First-principles data

PET-OMat-S (machine-learned potential) predicts that ordered Hf0.5Zr0.5Mn2 in No. 216 (+0.5% uniaxial deformation along [110]) has a lowest q = 0 optical phonon frequency ν_opt (minus sign if imaginary) of 132.9 1/cm.

DFT (PBEsol) predicts that LaPt3B in No. 99 has a resistivity ρ at 300 K of 8 μΩ cm.